DFT results

Lu1 N4 Ti3 (space group P6_3/mmc) by GGA-PBEsol => density of states N(E) averaged over approximately EF ± 0.4 eV 0.359 states/eV per atom, Voigt–Reuss–Hill shear modulus 181.3 GPa, Young's modulus (Voigt–Reuss–Hill average) 443.2 GPa, single-crystal elastic constant C11 496.2 GPa, single-crystal elastic constant C12 138.7 GPa, single-crystal elastic constant C13 156.3 GPa
Cr1 Cu5 (space group C2/m) by LDA => density of states N(E) averaged over approximately EF ± 0.4 eV 0.544 states/eV per atom, largest atomic spin magnetic moment 2.927 μB